First-principles data

Crystal	Case	Functional	Remark	Leaving-group distance d(Nb–O_lg) at the attacked Nb [Å]	Interatomic distance from the attacked Nb center to the O of the reacting molecule [Å]	Separation between the incoming molecule's O and the transferred H [Å]	Distance between the leaving O and the transferred H [Å]
non-crystalline Nb₂O₅	reaction Nb-O + CH3OH → Nb-OCH3 + H-O of one molecule with one Nb-O bond, at a single Nb–O bond (length 1.8 Å) picked for a low-lying product, the Nb attacked having 5 O bonded and the O leaving having 2 Nb, angled 142° to the bond, product structure	r2SCAN+rVV10	a learned potential made the glass; other bonds change too; the attacked bond doesn't fully break	2.12	2.11	3.14	0.97